Computed values

ThNiSn (Pnma) by r2SCAN => B$_{0}$ 98 GPa
ordered Mg$_{0.5}$Zn$_{0.5}$O (P$\bar{6}$m2) by r2SCAN => B$_{0}$ 149 GPa
La$_{5}$Ir$_{2}$B$_{6}$ (R$\bar{3}$m) by r2SCAN => B$_{0}$ 87 GPa
Sr3Ta2Si2N8 (Pca21) by r2SCAN => B$_{0}$ 93 GPa